WMo2CrN4 (space group P-6m2), (11-20) surface, 7.0 Å film by hybrid DFT (HSE06) (remark: doubtful: it includes the strain energy of another functional's geometry) → surface formation energy 2.5 J m-2
ordered Cd0.25Hg0.75S0.5Te0.5 (space group R3m, rhombohedral), (11-20) surface, film thickness 8.7 Å by DFT (PBEsol) → surface formation energy 0.1 J m-2
MgSc2Fe (space group P4/mmm, tetragonal), (1 1 0) surface, film thickness 11.0 Å by MACE-MPA-0 (machine-learned potential) → surface formation energy 1.2 J m-2
θ-Al2Cu, (1 0 1) surface, film thickness 5.6 Å by PET-OMat-S (machine-learned potential) → surface formation energy 1.1 J m-2
Fe2Pd8Au (space group C2/m, monoclinic), (1 0 0) surface, film thickness 13.2 Å by MACE-MPA-0 (machine-learned potential) → surface formation energy 1.8 J m-2
RuCo2Ag (space group P3m1, trigonal), (11-20) surface, film thickness 6.6 Å by r2SCAN+rVV10 (remark: doubtful: it includes the strain energy of another functional's geometry) → surface formation energy 2.1 J m-2
YPd2Ge2 (space group I4/mmm, tetragonal), (1 0 0) surface, film thickness 4.2 Å by MACE-MPA-0 (machine-learned potential) → surface formation energy 1.1 J m-2
B19 TiAu (space group Pmma, orthorhombic), (1 0 0) surface, film thickness 13.8 Å by AM05 (remark: doubtful: it includes the strain energy of another functional's geometry) → surface formation energy 1.9 J m-2
Ti2ZnSn (space group I4/mmm, tetragonal), (1 0 0) surface, film thickness 8.0 Å by DFT (r2SCAN) → surface formation energy 1.5 J m-2
ordered SrS0.25Se0.75 (space group P2/c, monoclinic), (0 1 0) surface, film thickness 8.7 Å by hybrid DFT (HSE06) → surface formation energy 0.7 J m-2
PdNi5 (space group P-62m, hexagonal), (10-10) surface, film thickness 15.1 Å by DFT (LDA) (remark: doubtful: it includes the strain energy of another functional's geometry) → surface formation energy 3.1 J m-2
Ag2CuAl4 (space group Imm2), (010) surface, 9.6 Å film by PET-OMat-S (machine-learned potential) → surface formation energy 0.9 J m-2
Rh2PtIn (space group I4/mmm), (100) surface, 8.0 Å film by DFT (r2SCAN) → surface formation energy 1.8 J m-2
VTi3C3N (space group R3m, rhombohedral), (11-20) surface, film thickness 4.5 Å by DFT (r2SCAN) → surface formation energy 3.7 J m-2
Cs4RbCuSb2 (space group R-3m), (11-20) surface, 12.7 Å film by r2SCAN+rVV10 → surface formation energy 0.3 J m-2
BaPt3 (space group R-3m, rhombohedral), (10-10) surface, film thickness 3.9 Å by DFT (PBEsol) → surface formation energy 1.3 J m-2
RuCo2CuAl4 (space group I4/mmm, tetragonal), (1 0 0) surface, film thickness 3.9 Å by DFT (r2SCAN) → surface formation energy 2.0 J m-2
KRhSe2 (space group R-3m, rhombohedral), (11-20) surface, film thickness 7.7 Å by DFT (PBEsol) → surface formation energy 0.7 J m-2
CoCu5Al (space group R3m, rhombohedral), (11-20) surface, film thickness 5.1 Å by DFT (PBEsol) → surface formation energy 1.8 J m-2
Sc3Pd2Al3Si (space group P-62m, hexagonal), (10-10) surface, film thickness 18.4 Å by BLYP (remark: doubtful: it includes the strain energy of another functional's geometry) → surface formation energy 1.1 J m-2
CsGeTaS5 (space group P-1, triclinic), (0 1 0) surface, film thickness 13.2 Å by HSE12 (remark: doubtful: it includes the strain energy of another functional's geometry) → surface formation energy 0.2 J m-2
Ti5WZn2 (space group I4/mmm, tetragonal), (1 0 0) surface, film thickness 4.5 Å by PET-MAD-S 1.6 (machine-learned potential) → surface formation energy 2.1 J m-2
Ba2BiNbO6 (space group C2/m), (010) surface, 12.0 Å film by DFT (r2SCAN) → surface formation energy 0.5 J m-2
Ca3PdZn8 (space group C2/m, monoclinic), (1 0 0) surface, film thickness 4.4 Å by optB88-vdW (remark: doubtful: it includes the strain energy of another functional's geometry) → surface formation energy 1.3 J m-2
MgLaRhSi2 (space group I-4m2, tetragonal), (1 0 0) surface, film thickness 10.3 Å by PET-OMat-S (machine-learned potential) → surface formation energy 1.3 J m-2
Mg2GeO4 (space group Pbam, orthorhombic), (0 1 0) surface, film thickness 4.5 Å by DFT (PBEsol) → surface formation energy 1.5 J m-2
LaTaSi3 (space group P63/mmc, hexagonal), (11-20) surface, film thickness 9.3 Å by DFT (PBEsol) → surface formation energy 1.9 J m-2
Co2ZrGe2 (space group I4/mmm, tetragonal), (1 0 0) surface, film thickness 3.8 Å by DFT (PBEsol) → surface formation energy 2.0 J m-2
CdTe (space group Pbca, orthorhombic), (0 1 0) surface, film thickness 18.4 Å by HISS+SOC (remark: doubtful: it includes the strain energy of another functional's geometry) → surface formation energy 0.2 J m-2
BaAg3In (space group I4mm, tetragonal), (1 0 0) surface, film thickness 7.5 Å by DFT (PBEsol) → surface formation energy 0.7 J m-2
GeO2 (space group Pnma, orthorhombic), (1 0 0) surface, film thickness 9.7 Å by CHGNet 0.3.0 (machine-learned potential) → surface formation energy 0.9 J m-2
CaCu2GeSe4 (space group I-42m), (100) surface, 6.1 Å film by DFT (PBEsol) → surface formation energy 0.6 J m-2